Simulation summary

Within r2SCAN molecular dynamics, the recoil ejection of Hf from the surface of pristine monoclinic HfO2(-111) (PKA: Hf, 6 Hf-O bonds to the surface, depth 0.91 Å below the highest atom, recoil energy 28.91 eV at polar angle 25° from the outward normal, random unblocked azimuth, 1.31 nm² cell, 0 K, single MD trajectory) (remark: may be off, as the trajectory didn't conserve energy well) is found to have an ejection angle from the surface normal as the HfO2 clears the surface of 64 degrees, a lateral KE of the ejected HfO2 as it comes clear of 3.06 eV, a kinetic part of the HfO2 rovibrational energy at escape of 1.53 eV, a substrate kinetic energy as HfO2 escapes from the surface of 3.84 eV and a displacement of the most displaced slab atom as the departing HfO2 clears the surface of 3.91 Å.

The recoil ejection of MoCl3 from the surface of monolayer of MoS2, then modified (added Cl: 2.9 per nm²) (kick along the outward normal to the group MoCl3 as a whole, which has 2 Mo-S bonds to the surface and whose Mo lies 2.06 Å below the highest atom, 1.40 nm² cell at 0 K, one trajectory after a recoil of 1.534 eV) was studied in r2SCAN molecular dynamics, where its ejection angle from the surface normal as the MoCl3S clears the surface equals 48 degrees, its lateral KE of the ejected MoCl3S as it comes clear equals 0.19 eV, its kinetic part of the MoCl3S rovibrational energy at escape equals 0.16 eV, its substrate kinetic energy as MoCl3S escapes from the surface equals 0.23 eV and its displacement of the most displaced slab atom as the departing MoCl3S clears the surface equals 0.59 Å.